{"formula": "Nb3CN2", "sg": "#187", "case": "neutral B interstitial, 24-atom cell, from the pure elements", "xc": "DFT-PBE", "formation energy [eV]": -1.24}
{"formula": "Hf2N2O", "sg": "#139", "case": "neutral N self-interstitial, 25-atom cell, from the pure elements", "xc": "MACE-MPA-0 (machine-learned potential)", "formation energy [eV]": 1.81}
{"formula": "In2AlN3", "sg": "#156", "case": "neutral N vacancy (next to 3 Al and 1 In), 24-atom cell, from the pure elements", "xc": "DFT-PBEsol", "formation energy [eV]": 3.44}
{"formula": "ordered W0.5Mo0.5Te2", "sg": "#187", "case": "neutral W self-interstitial, 24-atom cell, from the pure elements", "xc": "DFT (LDA)", "remark": "doubtful: it includes the strain energy of another functional's geometry", "formation energy [eV]": 2.45}
{"formula": "K4ZnAs2", "sg": "#166", "case": "neutral As-on-Zn antisite defect, 28-atom cell, from the pure elements", "xc": "PET-OMat-S+D3(BJ) (machine-learned potential)", "formation energy [eV]": 0.62}
{"formula": "ordered ZnS0.6Se0.4", "sg": "#8", "case": "neutral Zn vacancy (site 4 of 5), 30-atom cell, from the pure elements", "xc": "vdW-DF2", "remark": "doubtful: it includes the strain energy of another functional's geometry", "formation energy [eV]": 3.31}
{"formula": "TaSi4C5", "sg": "#156", "case": "neutral C vacancy (site 1 of 5), 40-atom cell, from the pure elements", "xc": "DFT-PBE", "formation energy [eV]": 0.69}
{"formula": "SnGeSi2O8", "sg": "Pm", "case": "neutral O vacancy (site 7 of 8), 48-atom cell, from the pure elements", "xc": "DFT-PBEsol", "formation energy [eV]": 3.34}
{"formula": "ScBAs2", "sg": "#8", "case": "neutral O interstitial, 36-atom cell, from the pure elements", "xc": "DFT-PBEsol", "remark": "doubtful: it includes the strain energy of another functional's geometry", "formation energy [eV]": -3.09}
{"formula": "alpha-NaH2N", "sg": "Fddd", "case": "neutral H vacancy, 32-atom cell, from the pure elements", "xc": "DFT-r2SCAN", "formation energy [eV]": 2.26}
{"formula": "ordered Ge0.2Si0.8", "sg": "#166", "case": "neutral Si-on-Ge antisite defect, 30-atom cell, Ge-rich", "xc": "PW91", "remark": "doubtful: it includes the strain energy of another functional's geometry", "formation energy [eV]": -0.09}
{"formula": "Sc4HfZrO10", "sg": "Pm", "case": "neutral O vacancy (next to 2 Sc and 1 Zr), 32-atom cell, from the pure elements", "xc": "DFT-PBEsol", "formation energy [eV]": 6.74}